We ran r²SCAN on Pt9Ti2Ge [P4/mmm] and found that its imaginary part of the interband dielectric function at 0.5 eV is 34, its imaginary part of the interband dielectric function at 0.75 eV is 37, its imaginary part of the interband dielectric function at 1 eV is 48, its imaginary part of the interband dielectric function at 1.25 eV is 41, its imaginary part of the interband dielectric function at 1.5 eV is 30 and its imaginary part of the interband dielectric function at 2 eV is 38. We ran r²SCAN on Al12Cu7Y2 [P-3] and found that its imaginary part of the interband dielectric function at 0.5 eV is 88, its imaginary part of the interband dielectric function at 0.75 eV is 57, its imaginary part of the interband dielectric function at 1 eV is 45, its imaginary part of the interband dielectric function at 1.25 eV is 46, its imaginary part of the interband dielectric function at 1.5 eV is 39 and its imaginary part of the interband dielectric function at 2 eV is 30. We ran r²SCAN on RuV8 [I4/mmm] and found that its imaginary part of the interband dielectric function at 3 eV is 26 and its imaginary part of the interband dielectric function at 5 eV is 9.4. We ran r²SCAN+rVV10 on AuSn5Se4 [I4/mmm] and found that its imaginary part of the interband dielectric function at 0.5 eV is 23, its imaginary part of the interband dielectric function at 0.75 eV is 26, its imaginary part of the interband dielectric function at 1 eV is 28, its imaginary part of the interband dielectric function at 1.25 eV is 31, its imaginary part of the interband dielectric function at 1.5 eV is 33 and its imaginary part of the interband dielectric function at 2 eV is 32. When AlGa6Zn [C2/m] is calculated with r²SCAN, the imaginary part of the interband dielectric function at 3 eV is 8.0 and the imaginary part of the interband dielectric function at 5 eV is 2.3. When ZrSb [P63/mmc] is calculated with r²SCAN+rVV10, the imaginary part of the interband dielectric function at 0.5 eV is 45, the imaginary part of the interband dielectric function at 0.75 eV is 39, the imaginary part of the interband dielectric function at 1 eV is 36, the imaginary part of the interband dielectric function at 1.25 eV is 30, the imaginary part of the interband dielectric function at 1.5 eV is 22 and the imaginary part of the interband dielectric function at 2 eV is 13. When Ga5Ir6Ti [Immm] is calculated with r²SCAN, the imaginary part of the interband dielectric function at 3 eV is 17 and the imaginary part of the interband dielectric function at 5 eV is 8.8. We ran r²SCAN+rVV10 on NaCl-type thorium monoantimonide and found that its imaginary part of the interband dielectric function at 0.5 eV is 10, its imaginary part of the interband dielectric function at 0.75 eV is 3.8, its imaginary part of the interband dielectric function at 1 eV is 2.6, its imaginary part of the interband dielectric function at 1.25 eV is 3.4, its imaginary part of the interband dielectric function at 1.5 eV is 4.4 and its imaginary part of the interband dielectric function at 2 eV is 4.5.